At the r²SCAN level, an O atom (bonded to 1 In and 2 Ga; 3.49 Å from the defect) at an O vacancy holding one H (charge -1; as H on metal; the missing O was bonded to 1 In and 2 Zn; nearest metals Zn at 1.9 Å, In at 2.2 Å, Zn at 2.4 Å, Ga at 3.0 Å and Zn at 3.5 Å) in non-crystalline InGaZnO4 (remark: not checked against measurements; a learned potential made the glass; metals trap two of the electrons, and in HSE06 such forms are almost never as stable as charge +1; without the cell's charged background, about 0.2 eV higher per unit of positive charge; with the core hole its sign may differ) shows an initial-state O 1s binding-energy shift (relative to its element's mean in the defect-free film) of -0.30 eV and an initial-state O 1s binding-energy shift (relative to the same atom without the defect) of -0.47 eV. At the r²SCAN level, an O atom (bonded to 1 In, 1 Ga and 2 Zn; 2.79 Å from the defect) at an O vacancy holding two H (charge 0; as two H on metals; the missing O was bonded to 3 In; nearest metals In at 2.0 Å, In at 2.4 Å, In at 2.5 Å, In at 2.6 Å and In at 3.1 Å) in amorphous phase of In-Ga-Zn-O with 5:1:6 cation stoichiometry (remark: not checked against measurements; a learned potential made the glass; includes a lasting rearrangement of the glass; with the core hole its sign may differ) shows an initial-state O 1s binding-energy shift (relative to its element's mean in the defect-free film) of -0.14 eV and an initial-state O 1s binding-energy shift (relative to the same atom without the defect) of -0.15 eV. At the r²SCAN level, an O atom (bonded to 4 Zn; 3.43 Å from the defect) at interstitial H (charge +1; as a hydroxyl; nearest metals Zn at 2.3 Å, Zn at 2.4 Å, Zn at 2.4 Å, In at 2.5 Å and Zn at 2.6 Å) in amorphous phase of In-Ga-Zn-O with 1:1:4 cation stoichiometry (remark: not checked against measurements; a learned potential made the glass; includes a lasting rearrangement of the glass; without the cell's charged background, about 0.2 eV higher per unit of positive charge; with the core hole its sign may differ) shows an initial-state O 1s binding-energy shift (relative to its element's mean in the defect-free film) of 0.01 eV and an initial-state O 1s binding-energy shift (relative to the same atom without the defect) of -0.07 eV. According to r²SCAN, an O atom (bonded to 2 In and 2 Zn; 3.80 Å from the defect) at interstitial H (charge -1; as a hydroxyl; nearest metals Zn at 2.3 Å, Zn at 2.5 Å, Zn at 2.6 Å, In at 2.7 Å and Zn at 3.0 Å) in a-InZnO (In:Zn = 1:3) (remark: not checked against measurements; a learned potential made the glass; it may ionize in a larger cell; metals trap two of the electrons, and in HSE06 such forms are almost never as stable as charge +1; without the cell's charged background, about 0.2 eV higher per unit of positive charge; with the core hole its sign may differ) has an initial-state O 1s binding-energy shift (relative to its element's mean in the defect-free film) of 0.02 eV and an initial-state O 1s binding-energy shift (relative to the same atom without the defect) of -0.04 eV. At the r²SCAN level, an O atom (bonded to 1 In, 1 Ga and 1 Zn; 2.86 Å from the defect) at an O vacancy holding one H (charge -1; as H on metal; the missing O was bonded to 3 In; nearest metals In at 1.8 Å, In at 2.0 Å, In at 2.5 Å, Zn at 2.6 Å and In at 3.6 Å) in amorphous phase of In-Ga-Zn-O with 3:1:1 cation stoichiometry (remark: not checked against measurements; a learned potential made the glass; metals trap two of the electrons, and in HSE06 such forms are almost never as stable as charge +1; without the cell's charged background, about 0.2 eV higher per unit of positive charge; with the core hole its sign may differ) shows an initial-state O 1s binding-energy shift (relative to its element's mean in the defect-free film) of -0.91 eV and an initial-state O 1s binding-energy shift (relative to the same atom without the defect) of -0.12 eV. At the r²SCAN level, an O atom (neighbours Ga at 1.78 Å (which has 4 O), Ga at 1.91 Å (5 O), In at 2.15 Å (6 O)) in amorphous phase of In-Ga-Zn-O with 2:1:2 cation stoichiometry (no defects, quench #4) (remark: not checked against measurements; a learned potential made the glass) shows an initial-state O 1s binding-energy shift (relative to its element's mean in the defect-free film) of -0.49 eV. According to r²SCAN, an O atom (bonded to 3 Ga; 3.17 Å from the defect) at an O vacancy holding one H (charge +1; as H on metal; the missing O was bonded to 3 Ga; nearest metals Ga at 1.7 Å, Ga at 2.5 Å, Ga at 2.6 Å, Ga at 3.6 Å and Ga at 3.6 Å) in non-crystalline Ga2O3 (remark: not checked against measurements; a learned potential made the glass; includes a lasting rearrangement of the glass; without the cell's charged background, about 0.2 eV higher per unit of positive charge; with the core hole its sign may differ) has an initial-state O 1s binding-energy shift (relative to its element's mean in the defect-free film) of -0.51 eV and an initial-state O 1s binding-energy shift (relative to the same atom without the defect) of -0.15 eV. At the r²SCAN level, an O atom (bonded to 2 Ga and 1 Zn; 3.28 Å from the defect) (the higher in shift of 2 such) at interstitial H (charge -1; as a hydroxyl; nearest metals Ga at 2.4 Å, Zn at 2.5 Å, Zn at 2.5 Å, Ga at 2.8 Å and In at 3.0 Å) in amorphous phase of In-Ga-Zn-O with 1:4:1 cation stoichiometry (remark: not checked against measurements; a learned potential made the glass; it may ionize in a larger cell; metals trap two of the electrons, and in HSE06 such forms are almost never as stable as charge +1; without the cell's charged background, about 0.2 eV higher per unit of positive charge; with the core hole its sign may differ) shows an initial-state O 1s binding-energy shift (relative to its element's mean in the defect-free film) of -0.49 eV and an initial-state O 1s binding-energy shift (relative to the same atom without the defect) of -0.13 eV. At the r²SCAN level, an O atom (bonded to 2 In and 1 Ga; to 3 In and 1 Ga without the defect; 3.09 Å from the defect) at an O vacancy (charge +2; the missing O was bonded to 3 In and 1 Zn; nearest metals In at 2.4 Å, In at 2.6 Å, Zn at 2.6 Å, In at 2.7 Å and In at 3.3 Å) in amorphous phase of In-Ga-Zn-O with 4:1:1 cation stoichiometry (remark: not checked against measurements; a learned potential made the glass; without the cell's charged background, about 0.2 eV higher per unit of positive charge; with the core hole its sign may differ) shows an initial-state O 1s binding-energy shift (relative to its element's mean in the defect-free film) of -0.14 eV and an initial-state O 1s binding-energy shift (relative to the same atom without the defect) of 0.32 eV. At the r²SCAN level, an O atom (bonded to 4 In; 2.53 Å from the defect) at interstitial H (charge -1; as H on metal; nearest metals In at 1.9 Å, In at 2.0 Å, In at 3.2 Å, In at 3.4 Å and In at 3.5 Å) in a-InGaO (In:Ga = 3:1) (remark: not checked against measurements; a learned potential made the glass; usually not the lowest form at this charge; without the cell's charged background, about 0.2 eV higher per unit of positive charge; with the core hole its sign may differ) shows an initial-state O 1s binding-energy shift (relative to its element's mean in the defect-free film) of -0.07 eV and an initial-state O 1s binding-energy shift (relative to the same atom without the defect) of -0.67 eV. At the r²SCAN level, an O atom (neighbours Ga at 1.89 Å (which has 5 O), Zn at 1.97 Å (4 O), In at 2.02 Å (4 O); 3.06 Å from the defect) at an O vacancy holding two H (charge 0; as two H on metals; the missing O was bonded to 2 In, 1 Ga and 1 Zn; nearest metals In at 1.6 Å, Ga at 1.8 Å, Zn at 2.7 Å, In at 3.3 Å and Ga at 3.8 Å) in amorphous phase of In-Ga-Zn-O with 1:3:2 cation stoichiometry (remark: not checked against measurements; a learned potential made the glass; the structure isn't a minimum in HSE06; includes a lasting rearrangement of the glass; with the core hole its sign may differ) shows an initial-state O 1s binding-energy shift (relative to its element's mean in the defect-free film) of -0.41 eV and an initial-state O 1s binding-energy shift (relative to the same atom without the defect) of -0.67 eV. At the r²SCAN level, an O atom (bonded to 3 In; 3.82 Å from the defect) at an O vacancy (charge 0; the missing O was bonded to 3 In; nearest metals In at 1.7 Å, In at 2.1 Å, In at 2.3 Å, In at 3.3 Å and In at 4.0 Å) in non-crystalline In2O3 (remark: not checked against measurements; a learned potential made the glass; the structure isn't a minimum in HSE06; it may ionize in a larger cell; with the core hole its sign may differ) shows an initial-state O 1s binding-energy shift (relative to its element's mean in the defect-free film) of 0.07 eV and an initial-state O 1s binding-energy shift (relative to the same atom without the defect) of 0.16 eV.